Calculated properties

With RPBE, we obtain for Mo at the (10-13)[1-210] symmetric tilt grain boundary in hcp Ru (1.5 solute atoms per nm²) (remark: the same calculation in r2SCAN missed its lab check) a strongest-binding-site segregation energy, relative to the most stable site in bulk Ru (negative if bound) of -0.23 eV.

With LAK on r²SCAN geometries, we obtain for an O atom (bonded to 2 In, 1 Ga and 1 Zn; 3.60 Å from the defect) at interstitial H (charge -1; as a hydroxyl; nearest metals Zn at 2.4 Å, Zn at 2.4 Å, In at 2.5 Å, Ga at 2.6 Å and In at 2.6 Å) in amorphous InGaZnO4 (cooled at 270 K/ps) (remark: such values missed their lab check; a learned potential made the glass; metals trap two of the electrons, and in HSE06 such forms are almost never as stable as charge +1) a C_Q(¹⁷O) of -3.33 MHz.